C12H12BrIO2 (space group P-1, No. 2)
functional: r²SCAN+rVV10
average volume per atom: 11 Å³/atom

C9H15CoNO7P2 (space group Cc)
functional: r²SCAN+rVV10
electron DOS effective mass: 13 m0
Nc at 300 K: 1.2e+21 per cm³
energy distance to the next-lowest conduction band with the same spin orientation: 1.07 eV
hole DOS mass mdh: 25 m0
hole effective density of states (Nv) at 300 K: 3.2e+21 per cm³
ΔE to next VB (same spin): 0.01 eV

C26H24Cl6N2O2Pt (space group P-1, No. 2)
functional: hybrid DFT (HSE06)
calculated Eg: 2.8 eV

BaAu3In2 intermetallic (space group Cmcm, No. 63)
functional: DFT (r2SCAN)
electric field gradient (EFG) Vzz at barium nuclei: -1.72 ×10²¹ V/m²
Ba-site field-gradient asymmetry parameter: 0.48
magnitude of the Ba quadrupole coupling constant: 9.83 MHz
maximum barium nuclear quadrupole resonance (NQR) frequency: 5.10 MHz
electric field gradient (EFG) Vzz at indium nuclei: 7.75 ×10²¹ V/m²
In-site field-gradient asymmetry parameter: 0.38

niobium vanadium boride NbVB3 (space group Cmcm, No. 63)
functional: DFT (r2SCAN)
electric field gradient (EFG) Vzz at niobium nuclei: 3.92 ×10²¹ V/m²
Nb-site field-gradient asymmetry parameter: 0.39
magnitude of the Nb quadrupole coupling constant: 30.3 MHz
maximum niobium nuclear quadrupole resonance (NQR) frequency: 4.99 MHz
electric field gradient (EFG) Vzz at vanadium nuclei: -2.70 ×10²¹ V/m²
V-site field-gradient asymmetry parameter: 0.20

Hg3VSe2F6 (space group C2/m, No. 12)
functional: r²SCAN+U+rVV10
spin splitting between the valence band edges: 1.50 eV
energy of the other spin channel's band edge above the conduction band minimum: 0.67 eV

K2(AsF6)F2 (space group C2/m, No. 12)
functional: r²SCAN shifted to the HSE06 gap
refractive index extrapolated to infinite wavelength: 1.38
high-frequency relative permittivity: 1.90
refractive index at a wavelength of 589 nm: 1.39
birefringence in the long-wavelength limit: 0.130
birefringence Δn at 589 nm: 0.151
Abbe's number: 43

barium zinc protactinium oxide Ba2ZnPaO6 (space group Fm-3m, No. 225)
functional: DFT (r2SCAN)
net magnetic moment μ: 0.1 μB/atom

calcium silver chloride CaAg6Cl8 (space group P-3, No. 147)
functional: r²SCAN+rVV10 shifted to the HSE06 gap
direct optical absorption onset E_onset at 1 μm⁻¹: 3.54 eV
calculated absorption edge offset above Eg: 0.33 eV
direct optical absorption onset E_onset at 10 μm⁻¹: 4.97 eV
direct absorption coefficient at 589 nm: 0.00 per μm
theoretical maximum power conversion efficiency of a 0.5 μm thick solar cell from direct absorption: 1.0 %

thallium niobium bromide Tl2NbBr6 (space group P2_1/c, No. 14)
functional: r²SCAN+rVV10
E_hull: 0.0 meV/atom
cohesive energy per atom: 3.30 eV atom⁻¹
crystallographic density Dx: 5.88 g/cc
formation energy per atom including spin-orbit coupling: -0.997 eV atom⁻¹

cesium lithium calcium chloride Cs2LiCaCl5 (space group Cmc2_1, No. 36)
functional: r²SCAN+rVV10
n(Cs 5p) per atom summed over filled states: 6.0
normalized first moment of the occupied Cs 5p projected density of states about the VBM: -5.86 eV
n(Cl 3p) per atom summed over filled states: 5.8
normalized first moment of the occupied Cl 3p projected density of states about the VBM: -1.06 eV

In4Sn3Bi2 intermetallic (space group C2/m, No. 12)
functional: r²SCAN+rVV10
nearest-neighbour In–Sn distance: 2.97 Å
distance between nearest indium atoms: 3.01 Å
nearest-neighbour Sn–Bi distance: 3.13 Å

half-Heusler MgPtSb (space group F-43m, No. 216)
functional: DFT (r2SCAN)
nearest-neighbour Mg–Pt distance: 2.72 Å
nearest-neighbour Pt–Sb distance: 2.72 Å

sarcopside-type Mg3(PO4)2
functional: DFT (r2SCAN)
conduction-band effective mass along b: 0.45 m0
me*[100]: 0.46 m0
electron effective mass perpendicular to the ab plane: 0.48 m0

scandium silicide Sc4Si3 (space group I-43d, No. 220)
functional: DFT (r2SCAN)
R at λ = 450 nm: 45 %
R at λ = 550 nm: 48 %
R at λ = 633 nm: 49 %
R at λ = 650 nm: 50 %

Fe4Co3 intermetallic (space group R-3m, No. 166)
functional: DFT (r2SCAN)
L* (CIELAB colour): 80
a* coordinate in CIELAB color space: 1
color parameter b*: 4
CIELAB chroma: 5

CaPtSn3 intermetallic (space group I4mm, No. 107)
functional: DFT (r2SCAN)
N(EF): 0.28 per eV per atom

radium iron fluoride RaFe2F7 (space group P-1, No. 2)
functional: r²SCAN+U
E_hull: 4 meV/atom
crystallographic density Dx: 5.59 g/cc
formation energy per atom including spin-orbit coupling: -3.089 eV atom⁻¹

strontium copper silicide SrCuSi2 (space group P2_1/m, No. 11)
functional: DFT (r2SCAN)
ρλ along the worst axis: 49.1 ×10⁻¹⁶ Ω m²

MgGa2TeS6 (space group C2/c, No. 15)
functional: DFT (r2SCAN)
electric field gradient (EFG) Vzz at magnesium nuclei: -0.80 ×10²¹ V/m²
Mg-site field-gradient asymmetry parameter: 0.25
magnitude of the Mg quadrupole coupling constant: 3.83 MHz
maximum magnesium nuclear quadrupole resonance (NQR) frequency: 1.14 MHz
electric field gradient (EFG) Vzz at gallium nuclei: 5.63 ×10²¹ V/m²
Ga-site field-gradient asymmetry parameter: 0.32

sodium strontium bismuth antimonide Na3Sr3Bi2Sb (space group P-62m, No. 189)
functional: r²SCAN+rVV10
average volume per atom: 33 Å³/atom

La2Ni4AlSn3 (space group P-4m2)
functional: DFT (r2SCAN)
electric field gradient (EFG) Vzz at lanthanum nuclei: 4.23 ×10²¹ V/m²
La-site field-gradient asymmetry parameter: 0.48
magnitude of the La quadrupole coupling constant: 21.1 MHz
maximum lanthanum nuclear quadrupole resonance (NQR) frequency: 4.41 MHz
electric field gradient (EFG) Vzz at aluminum nuclei: -1.26 ×10²¹ V/m²
Al-site field-gradient asymmetry parameter: 0.00

YBi4S7 (space group Cm)
functional: r²SCAN+rVV10
elastic constant C44: 10.7 GPa
elastic constant C55: 17.2 GPa
elastic constant C66: 14.1 GPa
elastic constant C15: -1.0 GPa
elastic constant C25: 5.1 GPa
elastic constant C35: 1.8 GPa

hafnium zirconium aluminum antimonide Hf3Zr3AlSb2 (space group P-62m, No. 189), 121Sb Mössbauer spectrum
functional: DFT (r2SCAN)
isomer shift at Sb nuclei (InSb standard): 2.36 mm/s
signed quadrupole coupling constant (QCC) of Sb: -0.81 mm/s
electric field gradient (EFG) Vzz at antimony nuclei: 1.85 ×10²¹ V/m²
Sb-site field-gradient asymmetry parameter: 0.00